Calculated properties

At the HSE06//r2SCAN+rVV10 level, the reaction OH(surface) + 1/2 Br2(g) → Br(surface) + 1/2 O2(g) + 1/2 H2(g) on hydroxyl-terminated cubic bixbyite Y2O3(111) carrying 3.1 bridging OH groups per nm², after 1.0 OH groups per nm² were each replaced by one Br (1.94 nm² cell) (remark: not checked against measurements) shows a mean reaction energy between zero coverage and this coverage of 0.86 eV.
At the r2SCAN molecular dynamics level, the recoil ejection of HfCl2 from the surface of initially bare monoclinic HfO2(-111), then modified (O replaced by 2 Cl: 0.8 per nm²) (kick along the outward normal to the group HfCl2 as a whole with ligands that it shared with its neighbours, which has 5 Hf-O and 3 Cl-Hf bonds to the surface and whose Hf lies 1.77 Å below the highest atom, 1.31 nm² cell at 0 K) (remark: not checked against measurements; may be off, as the trajectory didn't conserve energy well) shows an outward translational energy of desorbed HfCl2O (estimated, 17.1 eV recoil) of 0.05 eV.
At the harmonic transition-state theory on rev-vdW-DF2 level, the reaction Rh(CH2CHCH2)(CO)2* → Rh(CH2CCH2)(CO)2* + H* on Si-terminated MnP-type RhSi(011) (axes b < a < c) precovered with 12.6 H per nm² (1.58 nm² cell) (remark: this method missed its lab check on clean surfaces' barriers; the layer rearranges into a higher form than its reference, and a lower one may exist; the barrier may be too low, as DFT didn't follow the whole path; may be too fast, as any rise to the separated fragments isn't counted) shows a log10 kf(200 °C) in s⁻¹ of -5.3, a log10 kf(300 °C) in s⁻¹ of -2.0, a log10 kf(400 °C) in s⁻¹ of 0.4 and a log₁₀ of the reaction probability per gas-surface collision at 300 °C, without blocking by the layer of -8.3.
According to HSE06-D3(BJ)//r2SCAN+rVV10, the ligand transfer F* + BBr3 → Br* + BFBr2, which hands Br to a top Si atom (originally bonded to 3 O and 1 F) on amorphous SiO2 with 4.1 F per nm² (1.45 nm² cell) (remark: r2SCAN+rVV10 missed its lab check on barriers; one patch of a glass that a learned potential made; the surface is metastable, as it has a lower form) has an intrinsic barrier from the adsorbed state of 1.64 eV, a transition state energy with respect to the separated reactants of 1.00 eV, an energy barrier of the back reaction from the adsorbed products of 1.50 eV and an overall activation barrier including product desorption (maximum energy increase from any state to a subsequent one) of 1.64 eV.
At the LC-ωPBE-D3(BJ)/SMD//B3LYP-D4 level, the splitting of the silicon model compound SiH(SiH3)2-SiH3 at the Si-Si bond by the F⁻ anion in water (6 further explicit waters, etchant at 1 mol/L, direct path with no adduct) (remark: this method missed its lab check) shows a ΔG‡ at 25 °C (maximum rise in G from the reactants or any prior minimum) of 133.3 kJ mol⁻¹ and a log10 of the per-bond transition state theory rate in s⁻¹ at 25 °C in 1 M etchant of -10.6.
According to PBE0-D3(BJ) on r2SCAN+rVV10 geometries, the reaction Si-O + HBr → Si-Br + H-O of one molecule with one Si-O bond in amorphous La2Si2O7 (mean over 2 typical bonds) (remark: the same calculation in r2SCAN+rVV10 missed its lab check on reaction energies; a learned potential made the glass; the search is unsure in glasses with a metal; many such bonds gave no path) has a reaction energy ΔE referenced to the isolated molecule and the bare glass, negative if favorable of 0.78 eV.
According to r2SCAN meta-GGA, near-interfacial V_O in an amorphous ZrO2/Al2O3 bilayer, both layers amorphous (0.1 Å into the amorphous Al2O3 from interface 1, at a site bonded to 2 Al + 1 Zr) (remark: one site in one model; a metastable level in HSE06; the glass itself may hold the carrier; includes a wider rearrangement of the stack; not converged with the cell's size; a lower structure may be missing; the same calculation in HSE06 missed its lab check) has a trap energy ET − EV for the +2/+1 transition, with respect to the a-ZrO2 valence band of 3.93 eV.
According to rev-vdW-DF2, a single Bi adatom on monolayer 1T-ZrS2 (remark: the same calculation in r2SCAN+rVV10 missed its lab check on barriers; assumes that the spin changes freely along the path) has an Ea for hopping along the fast-diffusion direction of 0.243 eV.
According to HSE06 hybrid DFT, Ca interstitial migration in rhombohedral LaAlO3 (path: the lowest for long-range travel along one line, charge +2) (remark: an unconfirmed saddle; not checked against measurements) has a migration barrier of 1.40 eV.
At the HSE06 on r2SCAN+rVV10 geometries level, layered hexagonal (held flat) AlN with P on 2.08% of the anion sites (stress-free, Al48PN47 cell) (remark: this method missed its lab check) shows a computed band gap (counting any defect levels) of 4.4 eV.
At the binary-encounter-Bethe (BEB) theory on Hartree-Fock orbitals with an ωB97M-V threshold level, gaseous SiCl2(thf) (name: dichloro(tetrahydrofuran)silicon) (remark: this method missed its lab check) shows a maximum of the total ionization cross section σ_ion(E) for electron collisions of 20.3 Å².
At the r2SCAN meta-GGA level, cubic SiC (3C, F-43m) with 3.12% of the carbon atoms replaced by manganese (1.5×10²¹ cm⁻³) (periodic array of neutral dopants, at the undoped r2SCAN lattice, site symmetry m) (remark: not checked against measurements; another form is close in energy, and other methods may prefer it) shows a ⟨Δa/a⟩ expected on full cell relaxation of 0.338 %, a relative change in lattice parameter per unit dopant concentration of 2.24 Å3 and a computed energy gap change attributable purely to doping-induced lattice strain of 0.007 eV.
At the r2SCAN+rVV10 level, a single Ti adatom on bare α-Al2O3(0001) (remark: this method missed its lab check on barriers) shows an Ea for hopping along the fast-diffusion direction of 0.995 eV.
At the rev-vdW-DF2 level, the band of the O-C stretch of CH3 bonded to O (mixed with the symmetric Hf-O stretch of O bonded to C and Hf; the higher in wavenumber of 2 such; one mode per cell) at the reacting site after the step Si-H* + Hf(OMe)4 → Si-Hf(OMe)3* + MeOH on H/Si(100)-(2×1) at 1 ML coverage (one H on each dimerized Si) (1.2 nm² cell) (remark: the product may have lower forms) shows a vibrational frequency in the harmonic approximation of 1189 cm-1.
According to harmonic transition-state theory on rev-vdW-DF2, the reaction Rh(acac)(cod)* → Rh(acac)* + cod* on Rh(111) precovered with 5.7 NH per nm² (1.57 nm² cell, acac: acetylacetonate, cod: 1,5-cyclooctadiene) (remark: this method missed its lab check on clean surfaces' barriers; only an estimate, as no saddle converged; may be too fast, as any rise to the separated fragments isn't counted) has a log10 kf(200 °C) in s⁻¹ of -6.4, a log10 kf(300 °C) in s⁻¹ of -2.7 and a log10 kf(400 °C) in s⁻¹ of 0.0.
At the r2SCAN meta-GGA level, an O atom (bonded to 2 Ga and 1 Zn; 3.11 Å from the defect) at an O vacancy (charge 0; the missing O was bonded to 1 Ga and 2 Zn; nearest metals Ga at 1.5 Å, Zn at 1.8 Å, Zn at 2.1 Å, Ga at 2.8 Å and Ga at 3.3 Å) in amorphous Ga-Zn oxide (Ga:Zn = 1:1) (remark: such values missed their lab check; a learned potential made the glass) shows a nuclear quadrupole coupling constant C_Q of ¹⁷O of 4.97 MHz and an EFG asymmetry parameter η of 0.72.
At the transition-state theory on r2SCAN+rVV10 level, V/GaN(10-10) (single adatom, bare surface) (remark: this method missed its lab check on barriers; a lower site may have been missed; the adatom is metastable, as it's lower once it enters or rearranges the surface; assumes that the spin changes freely along the path; functionals disagree on its spin) shows a rate constant k_hop(25 °C) per path, second easiest direction of 4.7e-22 s⁻¹, a rate constant k_hop(100 °C) per path, second easiest direction of 4.2e-15 s⁻¹, a rate constant k_hop(250 °C) per path, second easiest direction of 3.6e-07 s⁻¹ and a rate constant k_hop(400 °C) per path, second easiest direction of 0.0090 s⁻¹.
At the r2SCAN+rVV10 with HSE06 band edges level, Er on Zn's site in ZnTe [F-43m] (remark: this method missed its lab check) shows a lowest thermodynamically stable charge state of -1 e.
According to PBEsol ΔSCF on r2SCAN+rVV10 geometries, a C atom (bonded to 3 H and Ga; C-Ga 2.00 Å; one of 2 alike) of intact adsorbed GaMe3 on β-Si3N4 (10-10) facet functionalized with NH2 at 4.5/nm² and NH at 4.5/nm² (coverage 0.76 per nm²) (remark: not checked against measurements) has a C 1s core-level shift (CLS) referenced to C with 3 H and one Ga as bonded neighbors in the free TMGa molecule of -1.96 eV.
At the r2SCAN meta-GGA level, heavily arsenic-doped ZnO (P63mc, 2.78% of the zinc replaced, 1.2×10²¹ dopant atoms/cm³) (periodic array of neutral dopants, at the undoped r2SCAN lattice, site symmetry m, no spin-orbit coupling) (remark: not checked against measurements; another form is close in energy, and other methods may prefer it) shows a doping-induced valence band edge shift (aligned at the host cores) of -0.004 eV, a spectral weight retained by the valence band edge of 82 %, a fraction of the valence band edge state on arsenic of 0.1 %, a ΔE_CBM (doped minus undoped, host cores aligned) of 0.273 eV, a fraction of spectral weight preserved at the conduction band edge of 76 % and an atom-projected weight of As at the conduction band edge EC of 6.6 %.
At the DD-r2SCAN level, Pd on Ga's site in zinc-blende GaAs [F-43m] (in its lowest form at each charge) (remark: the spin is unsure) shows a diagonal component of the isotropic elastic dipole tensor, P11 = P22 = P33 (charge state 0, positive for lattice expansion) of 0.2 eV.
At the HSE06 ΔSCF on r2SCAN+rVV10 geometries level, an O atom (in HOZn; bonded to H and Zn; accepting an H bond from O) of the adsorbed product of the step O-ZnEt* + H2O → O-Zn(OH)* + C2H6 (earlier: ZnEt2 binds at O-H and loses Et as C2H6) on bixbyite-phase In2O3(111) after hydroxylation, with 3.4 OH/nm² in bridging positions (coverage 0.56 per nm²) (remark: not checked against measurements; the product may have lower forms) shows an O 1s core-level shift with respect to O bound to 2 H atoms in gaseous H2O of -3.78 eV.
According to PBEsol on r2SCAN geometries, an Bi atom occupying an Ru site in amorphous Ru80P20 (mean over sites) (remark: the same calculation in r2SCAN missed its lab check; a learned potential made the glass; some hops end in hardly any well; some hops differ from the host atom's; only 2 sites gave a value; sites were chosen for an easy hop of the host's atom) has a difference in vacancy-mediated diffusion activation energy from Ru self-diffusion, taken as barrier difference less vacancy binding energy of -1.21 eV.
At the transition-state theory with Eckart tunneling on ωB97M-V//ωB97X-D3(BJ) level, the gas-phase protolysis TiCpCl3 + N2H4 → Ti(NH2NH)Cl3 + CpH (remark: this method missed its lab check on rates) shows a log10 of the high-pressure-limit rate constant (cm³ molecule⁻¹ s⁻¹) at 100 °C of -29.2, a log10 of the high-pressure-limit rate constant (cm³ molecule⁻¹ s⁻¹) at 200 °C of -26.4, a log10 of the high-pressure-limit rate constant (cm³ molecule⁻¹ s⁻¹) at 300 °C of -24.5 and a log10 of the high-pressure-limit rate constant (cm³ molecule⁻¹ s⁻¹) at 400 °C of -23.1.
According to CCSD(T)//ωB97X-D3(BJ), the gas-phase ion-pair formation e⁻ + TaF5(PH3) → TaF4(PH3)⁺ + F⁻ + e⁻ (remark: not checked against measurements) has a thermodynamic threshold (T = 0 K) of 9.48 eV.
According to r2SCAN meta-GGA, Nb at the coincidence interface of Mo(110) with N-terminated WC-type TaN(0001) (most stable site, one solute atom per 1.05 nm², matched at 15:14 surface cells, rotated by 0.4°, TaN strained by 1.4% and -0.7%) (remark: an idealized interface, with no sites tried inside the TaN) has a d_min(Nb-N) at the Nb solute of 2.17 Å, a d_min(Nb-Mo) at the Nb solute of 2.66 Å, a d_min(Nb-Ta) at the Nb solute of 2.85 Å, a QTAIM charge of the Nb solute of 1.29 e and a Voronoi atomic volume of segregated Nb of 14.0 Å3.
According to G0W0@r2SCAN + r2SCAN+rVV10 relaxation energies, C on the Al site in tetragonal ordered AlSb0.5As0.5 [P-4m2, #115] (an ordered alloy) (remark: spin-orbit coupling matters here, and is left out; not converged with the cell's size; not checked against measurements) has a (+1/0) defect level above the top of the valence band of 0.98 eV.
According to r2SCAN meta-GGA, an O atom (bonded to 2 In, 1 Ga and 1 Zn at 2.12 to 2.22 Å) in amorphous In-Ga-Zn-O (In:Ga:Zn = 1:2:1) (defect-free, quenched sample 6) (remark: such values missed their lab check; a learned potential made the glass) has a nuclear quadrupole coupling constant C_Q of ¹⁷O of 4.37 MHz and an EFG asymmetry parameter η of 0.11.
At the RPBE on r2SCAN geometries level, the recoil ejection of AlF from the surface of AlN(0001) covered with ¾ F per top-layer Al (kick along the outward normal to the group AlF as a whole, which has 3 Al-N bonds to the surface and whose Al lies 1.67 Å below the highest atom, 1.00 nm² cell at 0 K) (remark: not checked against measurements) shows an E_removal (neutral AlF to infinite separation, unrelaxed) of 8.19 eV.
According to HSE06 on r2SCAN+rVV10 geometries, HfO2 with the monoclinic P21/c structure and dual cation substitution by Ba (6.25%) and Ta (12.5%) (stress-free, one quasi-random Hf26Ta4Ba2O64 cell) (remark: not checked against measurements) has a ΔE relative to the polar Pca2_1 phase of -86.9 meV per formula unit.
At the LDA on PBEsol geometries level, iridium atoms randomly occupying copper lattice sites in tetragonal CuAl2 [I4/mcm, #140] (11.9 per 100 lattice sites, or 36% of the Cu sites) shows a g(EF), electronic density of states per atom at the Fermi level of 0.39 states/(eV atom).
At the r2SCAN+rVV10 level, the etch step SF6(g) → F (on 1 Ti) + SF5 (on 1 O) (SF6 breaking its S-F bond) on (110)-oriented rutile TiO2 with a bare surface (1.15 nm² cell) (remark: its electronic state is in doubt; sensitive to the slab's thickness; the saddle may be that of another motion) shows a F-S separation at the saddle point (bond broken in the reaction) of 2.90 Å and a lower bound on the imaginary-mode wavenumber of the transition state of 27 cm-1.